Computed values

- UIr2 (Fd-3m), La substituting for U, 1 in 8: DFT (r2SCAN) (remark: doubtful: it includes the strain energy of another functional's geometry) substitutional energy -0.1 eV
- L12 NbIr3, Bi substituting for Ir, 1 in 24: SevenNet-0 (machine-learned potential) substitutional energy 2.7 eV
- orthorhombic Sc₄Sb₃Se (Cmmm), antimony-site niobium (Nb_Sb) (site 1 of 2), 1 in 12: SG4 (remark: doubtful: it includes the strain energy of another functional's geometry) substitutional energy 4.4 eV
- MoSi2-type Ti₂Pd (I4/mmm), titanium-site aluminum (Al_Ti), 1 in 18: r2SCAN+SOC substitutional energy -0.4 eV
- Nb2AlC MAX phase, Bi substituting for Al, 1 in 8: r2SCAN+D3(BJ)-ATM substitutional energy 1.5 eV
- monoclinic Nb₃B₄ (C2/m), boron-site fluorine (F_B) (9-fold site), 1 in 20: PET-MAD-S 1.6 (machine-learned potential) substitutional energy 0.3 eV
- monoclinic Sb₆S₂Te₇ (C2/m), tellurium-site iodine (I_Te) (site 2 of 4), 1 in 21: AM05 (remark: doubtful: it includes the strain energy of another functional's geometry) substitutional energy 0.3 eV
- C15 LuRh2 (Fd-3m), Pt substituting for Rh, 1 in 16: PET-OMat-S (machine-learned potential) substitutional energy -0.6 eV